crystal  symmetry  functional  static dielectric constant
Ba2CaB6O12  R-3  DFT-HSE06  7.5
scandium aluminate  C2/m  DFT-r2SCAN  11.1